First-principles data

When Bi3 Mg5 Sb1 Zn1 [P3m1, no. 156] is calculated with HSE06+D3, the computed VBM–CBM gap is 0.09 eV.
We ran r²SCAN on Al1 Ge1 Ti1 [I4$_{1}$/amd, no. 141] and found that its formation energy is -0.33 eV atom⁻¹.
When TiCoH [Pmma] is calculated with r²SCAN, the modulus of rigidity (G) is 99 GPa and the elastic modulus (E) is 248 GPa.
We ran r²SCAN on Mn2 Nb1 Sn1 [F$\bar{4}$3m, no. 216] and found that its mean atomic volume is 17.4 Å^3/atom.